{"formula": "NH2NH adsorbed on Ru(0001) precovered with 0.6 cymene per nm²", "case": "1.59 nm² cell, cymene: p-cymene", "xc": "rev-vdW-DF2", "net Bader charge on the adsorbate [e]": -0.29, "work function change on adsorption [eV]": -0.46, "highest harmonic wavenumber of the adsorbate [cm-1]": 3349}
{"formula": "Rh(cyclo[C(CH2)CHCHCHCH])(chd) adsorbed on Rh(211)", "case": "chd: 1,3-cyclohexadiene", "xc": "rev-vdW-DF2", "remark": "a bond is so stretched that an adsorbate may be little more than its pieces", "net Bader charge on the adsorbate [e]": -0.36, "work function change on adsorption (one adsorbate per 1.78 nm²) [eV]": -0.86, "highest harmonic wavenumber of the adsorbate [cm-1]": 3112}
{"formula": "Cp adsorbed on Ir(111)", "xc": "rev-vdW-DF2", "net Bader charge on the adsorbate [e]": -0.08, "work function change on adsorption (one adsorbate per 1.03 nm²) [eV]": -1.07, "highest harmonic wavenumber of the adsorbate [cm-1]": 3101}
{"formula": "CHCHC(ads) on TiSi(210) (Si-term., b < c < a)", "xc": "rev-vdW-DF2", "net Bader charge on the adsorbate [e]": -2.16, "work function change on adsorption (one adsorbate per 0.97 nm²) [eV]": -0.21, "highest harmonic wavenumber of the adsorbate [cm-1]": 2997}
{"formula": "Rh(PF3)3 adsorbed on Al/Rh-terminated RhAl(110)", "xc": "rev-vdW-DF2", "net Bader charge on the adsorbate [e]": -0.93, "work function change on adsorption (one adsorbate per 1.77 nm²) [eV]": 0.26, "highest harmonic wavenumber of the adsorbate [cm-1]": 844}
{"formula": "CH3CH2CH adsorbed on Ru/Si-terminated CsCl-type RuSi(110)", "xc": "rev-vdW-DF2", "net Bader charge on the adsorbate [e]": -0.89, "work function change on adsorption (one adsorbate per 0.97 nm²) [eV]": -0.44, "highest harmonic wavenumber of the adsorbate [cm-1]": 3012}
{"formula": "cyclo[CH2CH2CH2CH2CH] adsorbate on the Si-terminated (10-12) surface of TaSi2", "xc": "rev-vdW-DF2", "net Bader charge on the adsorbate [e]": -0.66, "work function change on adsorption (one adsorbate per 1.53 nm²) [eV]": -0.50, "highest harmonic wavenumber of the adsorbate [cm-1]": 3001}
{"formula": "NO adsorbed on a bare NiSi(010) slab, Pnma convention with the shortest lattice constant along b", "case": "coverage 0.89 per nm², intact", "xc": "r²SCAN+rVV10", "remark": "the thin slab distorts; the surface is metastable, as it has a lower form; at best metastable, as a reacted form is lower in r2SCAN+rVV10", "net Bader charge on the adsorbate [e]": -1.98, "work function change on adsorption [eV]": 0.21, "magnitude of the adsorbate's Hirshfeld spin moment [μB]": 0.00}
{"formula": "NH* on Si-terminated CoSi2(111)", "xc": "rev-vdW-DF2", "net Bader charge on the adsorbate [e]": -1.28, "work function change on adsorption (one adsorbate per 1.12 nm²) [eV]": -0.30, "highest harmonic wavenumber of the adsorbate [cm-1]": 3371}
{"formula": "cyclo[C(CH2)CHCHCHCHCH] adsorbed on Mo(110)", "xc": "rev-vdW-DF2", "net Bader charge on the adsorbate [e]": -1.25, "work function change on adsorption (one adsorbate per 1.12 nm²) [eV]": -0.75, "highest harmonic wavenumber of the adsorbate [cm-1]": 3079}
{"formula": "SiHCH3 adsorbate on a Sc/Si-terminated ScSi(010) slab (bulk axes c < a < b)", "xc": "rev-vdW-DF2", "net Bader charge on the adsorbate [e]": -0.71, "work function change on adsorption (one adsorbate per 1.16 nm²) [eV]": 0.23, "highest harmonic wavenumber of the adsorbate [cm-1]": 2985}
{"formula": "CH2CC adsorbed on CoSi(100) exposing both Co and Si atoms", "xc": "rev-vdW-DF2", "net Bader charge on the adsorbate [e]": -1.20, "work function change on adsorption (one adsorbate per 1.17 nm²) [eV]": -0.08, "highest harmonic wavenumber of the adsorbate [cm-1]": 3067}
{"formula": "atomic Cl adsorbed on Al/Ni-terminated NiAl(110) precovered with 6.4 CH per nm²", "case": "0.94 nm² cell", "xc": "rev-vdW-DF2", "remark": "the surface itself rearranges; the layer has a lower arrangement that the search missed", "net Bader charge on the adsorbate [e]": -0.80, "work function change on adsorption [eV]": 0.61, "highest harmonic wavenumber of the adsorbate [cm-1]": 293}
{"formula": "bis(N,N'-diisopropylacetamidinato)cobalt adsorbed on bare Cu(111)", "case": "coverage 0.67 per nm², intact", "xc": "r²SCAN+rVV10", "remark": "partly dissociated, with a bond stretched by over 18%", "net Bader charge on the adsorbate [e]": -0.28, "work function change on adsorption [eV]": -1.37, "magnitude of the adsorbate's Hirshfeld spin moment [μB]": 2.32}
{"formula": "atomic H adsorbed on hydroxylated monoclinic ZrO2(-111), with 4.5 bridging OH per nm²", "case": "coverage 0.75 per nm²", "xc": "r²SCAN+rVV10", "remark": "a bond of the surface opens", "net Bader charge on the adsorbate [e]": 0.61, "vacuum level shift on adsorption [eV]": 0.03, "magnitude of the adsorbate's Hirshfeld spin moment [μB]": 0.02}
{"formula": "SiF4 on hydroxylated m-HfO2(-111) (2.3 terminal OH, 2.3 bridging OH, 2.3 H2O per nm²)", "case": "coverage 0.76 per nm², intact", "xc": "r²SCAN+rVV10", "remark": "a bond of the surface opens", "net Bader charge on the adsorbate [e]": -0.07, "vacuum level shift on adsorption [eV]": 0.62}
{"formula": "N(CH3)2 adsorbed on Al3Sc(111) exposing both Al and Sc atoms", "xc": "rev-vdW-DF2", "net Bader charge on the adsorbate [e]": -0.86, "work function change on adsorption (one adsorbate per 1.16 nm²) [eV]": -0.42, "highest harmonic wavenumber of the adsorbate [cm-1]": 2959}
{"formula": "acetylacetone (enol) adsorbed on fluorinated α-Al2O3(0001), with 15.3 bridging F per nm²", "case": "coverage 0.73 per nm², intact", "xc": "r²SCAN+rVV10", "net Bader charge on the adsorbate [e]": 0.03, "vacuum level shift on adsorption [eV]": -0.18}
{"formula": "SiH3 adsorbed on Ni-terminated δ-Ni2Si(100) (axes b < a < c)", "xc": "rev-vdW-DF2", "net Bader charge on the adsorbate [e]": 0.13, "work function change on adsorption (one adsorbate per 1.05 nm²) [eV]": -0.06, "highest harmonic wavenumber of the adsorbate [cm-1]": 2159}
{"formula": "CH3N(C)CH2CN(CH3)CH3 adsorbed on Ni(111)", "xc": "rev-vdW-DF2", "net Bader charge on the adsorbate [e]": -0.51, "work function change on adsorption (one adsorbate per 0.85 nm²) [eV]": -1.74, "highest harmonic wavenumber of the adsorbate [cm-1]": 3034}
{"formula": "CHCHCHCCH* on Si-terminated NiSi2(111)", "xc": "rev-vdW-DF2", "net Bader charge on the adsorbate [e]": -2.24, "work function change on adsorption (one adsorbate per 1.15 nm²) [eV]": -0.37, "highest harmonic wavenumber of the adsorbate [cm-1]": 3031}
{"formula": "HCl/4H-SiC(11-20) (bare)", "case": "coverage 0.93 per nm², intact", "xc": "r²SCAN+rVV10", "remark": "at best metastable, as a reacted form is lower in r2SCAN+rVV10", "net Bader charge on the adsorbate [e]": 0.02, "vacuum level shift on adsorption [eV]": -0.66}
{"formula": "Zr(CH2)(CH3) adsorbed on Si-terminated ZrSi2(021) (axes c < a < b)", "xc": "rev-vdW-DF2", "net Bader charge on the adsorbate [e]": -0.21, "work function change on adsorption (one adsorbate per 0.92 nm²) [eV]": -0.47, "highest harmonic wavenumber of the adsorbate [cm-1]": 2982}
{"formula": "Ti(N(CH3)2)2(NH2)Cl adsorbed on N/Ti-terminated TiN(100)", "xc": "rev-vdW-DF2", "net Bader charge on the adsorbate [e]": -0.70, "work function change on adsorption (one adsorbate per 1.07 nm²) [eV]": 0.00, "highest harmonic wavenumber of the adsorbate [cm-1]": 3470}